Simulation summary

We ran TASK on radium strontium magnesium phosphide (RaSrMgP2) [Cmc21] and found that its excess of the minimum direct energy gap over Eg (DFT, TASK functional) is 0.20 eV.

We ran r2SCANh on Bi2Te2O5(TeO3)2 [P21/c] and found that its calculated minimum direct band gap is 4.14 eV, its calculated band gap in the presence of spin-orbit coupling is 3.75 eV, its D_calc is 6.94 g/cm3 and its decomposition energy ΔEd (compound minus competing phases) is -14 meV per atom. Measurements on Bi2Te2O5(TeO3)2 (chekhovichite, P21) find a density of 7.005 g/cm³ (from X-ray cell).

We ran DD-RSH-CAM with spin-orbit coupling on magnesium zirconate (MgZrO3) [R3c] and found that its calculated smallest vertical gap relative to the band gap Eg, both from DD-RSH-CAM is 0.00 eV.

When ScMn2Ga5 [I4/mmm] is calculated with DFT (r2SCAN), the largest local moment is 3.40 μB, the net magnetization is 0.00 T, the Fermi-level spin polarization magnitude is 0.00 % and the ferromagnetic stabilization energy relative to the lowest competing magnetic order is -13 meV per magnetic atom.

We ran hybrid DFT (HSE06) on Ga4GeBi2Se [I-42m] and found that its calculated band-gap energy is 0.00 eV.

We ran DFT (r2SCAN) on zirconium aluminum carbide (Zr3AlC) [Cmcm] and found that its energy width of the hyperbolic regime is 0.00 eV, its CIELAB chroma C*ab is 4, its L* value is 72, its CIELAB red–green component is 1, its b* value is 4 and its minimum principal-axis plasma energy ħω_p,min is 2.26 eV.

When cerium rhodium silicide (CeRh2Si) [Cmcm] is calculated with DFT (r2SCAN) (remark: the magnetic order is undecided), the net magnetic moment μ is 0.00 μB per atom.

When lithium palladium hydride (Li3PdH2) [P-3m1] is calculated with DFT (r2SCAN), the atomic volume is 9.9 Å^3/atom.

When MgHg4Te5 [I-4] (temperature: 300, grain: 20, mass of: Mg, mass: 200.6) is calculated with Boltzmann equation in the hybrid HSE06, with Mg's mass set to 200.6, the off-diagonal share of the phonon thermal conductivity at 300 K in an HSE06 BTE calculation with the mass of one atomic species changed is 7.17 %, the proportion of heat-carrying phonon scattering due to 4-phonon interactions at 300 K (Peierls-Boltzmann equation, HSE06 hybrid functional, one element assigned a different mass) is 39.1 %, the MFP above which phonons carry half of the heat at 300 K (HSE06 Boltzmann transport, mass of one element altered) is 84.1 nm, the a-axis phonon thermal conductivity κph at T = 300 K from HSE06 Boltzmann transport with one element's mass artificially changed is 1.33 W m⁻¹ K⁻¹, the b-axis lattice thermal conductivity κ_lat at 300 K with mass substitution on one element (HSE06, phonon BTE) is 1.33 W m⁻¹ K⁻¹ and the HSE06 phonon thermal conductivity in the c direction at 300 K from the Boltzmann transport equation with the mass of one atomic species changed is 1.25 W m⁻¹ K⁻¹.

When HfZr12Al3 [P4/mmm] is calculated with the Boltzmann equation for a metal (r2SCAN, scaled by Ziman's formula, with PBEsol's spin-orbit correction), the phonon contribution to the resistivity at 77 K from Ziman's formula with the r2SCAN functional and any spin-orbit coupling (SOC) correction is 19.74 μΩ cm.

We ran hybrid DFT (HSE06) on iron chromium sulfide (FeCr2S4) [C2/m] and found that its calculated band-gap energy is 1.58 eV.

When ferropseudobrookite (iron dititanate) is calculated with Meep, on r2SCAN+U with the gap of HSE06, the WGP ER (λ = 365 nm) is 1.9 dB and the transmission of the wire grid at 365 nm is 92 %.